{"compound": "V_O filled by two H in amorphous In-Ga-Zn-O, In:Ga:Zn = 2:1:2", "system": "7 electron-trapping sites sampled, Fermi level at the CBM", "method": "DD-PBE0", "remark": "a learned potential made the glass; not checked against measurements", "percentage of sites with q = +2 as the lowest-energy charge state [%]": 100}
{"compound": "missing oxygen atom in amorphous In-Ga oxide with an In-to-Ga atomic ratio of 2:1", "system": "30 electron-trapping sites sampled, Fermi level at the CBM", "method": "HISS", "remark": "a learned potential made the glass; not checked against measurements", "percentage of sites with q = +2 as the lowest-energy charge state [%]": 60, "percentage of sites with q = 0 as the lowest-energy charge state [%]": 40}
{"compound": "two H at a single O vacancy site in amorphous In Ga oxide with In and Ga in the atomic ratio 1:5", "system": "8 electron-trapping sites sampled, Fermi level at the CBM", "method": "DFT-HSE06", "remark": "a learned potential made the glass; not checked against measurements", "percentage of sites with q = +2 as the lowest-energy charge state [%]": 62, "percentage of sites with q = 0 as the lowest-energy charge state [%]": 38}
{"compound": "two H at a single O vacancy site in amorphous In Zn oxide with In and Zn in the atomic ratio 1:3", "system": "7 electron-trapping sites sampled, Fermi level at the CBM", "method": "HISS", "remark": "a learned potential made the glass; not checked against measurements", "percentage of sites with q = +2 as the lowest-energy charge state [%]": 100}
{"compound": "V_O filled by two H in low-density amorphous InGaZnO4 (mass density 5.24 g/cm³)", "system": "8 electron-trapping sites sampled, Fermi level at the CBM", "method": "HISS", "remark": "a learned potential made the glass; not checked against measurements", "percentage of sites with q = +2 as the lowest-energy charge state [%]": 50, "percentage of sites with q = 0 as the lowest-energy charge state [%]": 38, "percentage of sites with q = +1 as the lowest-energy charge state [%]": 12}
{"compound": "V_O in a-In-Ga-Zn-O (In:Ga:Zn = 5:1:6)", "system": "26 electron-trapping sites sampled, Fermi level at the CBM", "method": "HSE06 (relaxed in HSE06)", "remark": "a learned potential made the glass; not checked against measurements", "percentage of sites with q = +2 as the lowest-energy charge state [%]": 69, "percentage of sites with q = 0 as the lowest-energy charge state [%]": 31}
{"compound": "V_O filled by two H in amorphous In-Ga-Zn-O, In:Ga:Zn = 3:2:1", "system": "8 electron-trapping sites sampled, Fermi level at the CBM", "method": "DD-PBE0", "remark": "a learned potential made the glass; not checked against measurements", "percentage of sites with q = +2 as the lowest-energy charge state [%]": 100}
{"compound": "V_O filled by two H in amorphous In-Ga-Zn-O, In:Ga:Zn = 10:1:1", "system": "7 electron-trapping sites sampled, Fermi level at the CBM", "method": "DFT-HSE06", "remark": "a learned potential made the glass; not checked against measurements", "percentage of sites with q = +2 as the lowest-energy charge state [%]": 100}
{"compound": "V_O filled by two H in amorphous In-Ga-Zn-O, In:Ga:Zn = 3:1:1", "system": "7 electron-trapping sites sampled, Fermi level at the CBM", "method": "HSE06 (relaxed in HSE06)", "remark": "a learned potential made the glass; not checked against measurements", "percentage of sites with q = +2 as the lowest-energy charge state [%]": 100}
{"compound": "an O vacancy holding two H in amorphous Ga-Zn oxide (Ga:Zn = 1:2)", "system": "7 sampled sites that can trap electrons, Fermi level at the conduction band minimum", "method": "DFT-r2SCAN", "remark": "a learned potential made the glass; not checked against measurements", "percentage of sites with q = +2 as the lowest-energy charge state [%]": 71, "percentage of sites with q = 0 as the lowest-energy charge state [%]": 29}
{"compound": "two H at a single O vacancy site in amorphous In Zn oxide with In and Zn in the atomic ratio 2:1", "system": "8 electron-trapping sites sampled, Fermi level at the CBM", "method": "DD-PBE0", "remark": "a learned potential made the glass; not checked against measurements", "percentage of sites with q = +2 as the lowest-energy charge state [%]": 100}
{"compound": "V_O filled by two H in amorphous In-Ga-Zn-O, In:Ga:Zn = 2:1:1", "system": "8 electron-trapping sites sampled, Fermi level at the CBM", "method": "DD-PBE0", "remark": "a learned potential made the glass; not checked against measurements", "percentage of sites with q = +2 as the lowest-energy charge state [%]": 100}
{"compound": "an O vacancy holding two H in amorphous In-Zn oxide (In:Zn = 5:1)", "system": "7 sampled sites that can trap electrons, Fermi level at the conduction band minimum", "method": "DD-PBE0", "remark": "a learned potential made the glass; not checked against measurements", "percentage of sites with q = +2 as the lowest-energy charge state [%]": 100}
{"compound": "two H at a single O vacancy site in amorphous In Zn oxide with In and Zn in the atomic ratio 1:1", "system": "7 electron-trapping sites sampled, Fermi level at the CBM", "method": "DFT-HSE06", "remark": "a learned potential made the glass; not checked against measurements", "percentage of sites with q = +2 as the lowest-energy charge state [%]": 100}
{"compound": "two H at a single O vacancy site in amorphous In Ga oxide with In and Ga in the atomic ratio 3:1", "system": "8 electron-trapping sites sampled, Fermi level at the CBM", "method": "DFT-HSE06", "remark": "a learned potential made the glass; not checked against measurements", "percentage of sites with q = +2 as the lowest-energy charge state [%]": 100}
{"compound": "an O vacancy holding two H in amorphous Ga-Zn oxide (Ga:Zn = 2:1)", "system": "8 sampled sites that can trap electrons, Fermi level at the conduction band minimum", "method": "DFT-r2SCAN", "remark": "a learned potential made the glass; not checked against measurements", "percentage of sites with q = +2 as the lowest-energy charge state [%]": 75, "percentage of sites with q = 0 as the lowest-energy charge state [%]": 25}